Calculated properties

With SevenNet-0 (machine-learned potential), we obtain for Cu3PtNiIr [P3m1] ((2,2) superlattice) a formation enthalpy of 0.03 eV atom⁻¹.
With PET-OMAD-S (machine-learned potential), we obtain for AlGaAsSb [R3m] a formation enthalpy of -0.23 eV atom⁻¹.